Compound  Symmetry  System  Functional  Remark  Result
D022 Pd₃Ta  I4/mmm, No. 139  Ir substitutional on Ta, on 1 of 9 sublattice sites  PET-OMat-S (machine-learned potential)  -  substitution energy 2.02 eV
HfTaSi (hafnium tantalum silicide)  P4/nmm, No. 129  (100) face, 11.3 Å thin film  HSE  doubtful: it includes the strain energy of another functional's geometry  surface energy γ 2.67 J/m²